Simulation summary

We ran r2SCAN+rVV10 + transition-state theory with a kT/h prefactor on a regular near-interface Si-Si bond in a nitrided-SiO2/Si(001) stack (1.2 Å into the Si from interface 1, total charge 0, reaction: Si-Si + HF → Si-F + H-Si) (remark: one path at one site in one model; not checked against measurements) and found that its log₁₀ of the forward reaction rate (s⁻¹) including zero-point energy at 125 °C is -4.0, its log₁₀ of the forward reaction rate (s⁻¹) including zero-point energy at 400 °C is 3.1, its log10 k_r (s⁻¹, ZPE-corrected, T = 125 °C) is -8.3 and its log10 k_r (s⁻¹, ZPE-corrected, T = 400 °C) is 0.6.